Simulation summary

Ru₃V (#164) by DFT-r2SCAN → formation energy -0.04 eV per atom
ThPbI₆ (#163) by r²SCAN+rVV10 → formation energy -1.15 eV per atom
HfTe₈ (#162) by r²SCAN+rVV10 → formation energy -0.26 eV per atom
Pt₄SrP₆ (#15) by DFT-r2SCAN → formation energy -0.93 eV per atom
TaTi₄C₃N₂ (#139) by DFT-r2SCAN → formation energy -1.34 eV per atom
Ni₁₆Lu₃Ca₃Ge₇ (#160) by DFT-r2SCAN → formation energy -0.47 eV per atom
Mn₂Nd₂Ca₂O₉ (#14) by DFT-HSE06 → formation energy -2.69 eV per atom
Sn₃CuNi₂Zr₃ (#44) by r²SCAN+rVV10 → formation energy -0.64 eV per atom
Ga₂InTe₃ (#12) by r²SCAN+rVV10 → formation energy -0.42 eV per atom
AlGaMgON₂ (#36) by DFT-r2SCAN → formation energy -1.59 eV per atom
Th₂LiI₃ (#139) by r²SCAN+rVV10 → formation energy -0.86 eV per atom
CsLaTh2O6 (P-3m1) by DFT-HSE06 → formation energy -3.40 eV per atom
MoO2 (P21) by DFT-r2SCAN → formation energy -2.09 eV per atom [expt.: MoO2 (P21/c): formation enthalpy -588.7 kJ/mol (298 K)]
Nb₅SbSe₃ (#8) by r²SCAN+rVV10 → formation energy -0.71 eV per atom
VBO₄ (#14) by DFT-r2SCAN → formation energy -2.48 eV per atom
AlTeF₇ (#12) by r²SCAN+rVV10 → formation energy -2.97 eV per atom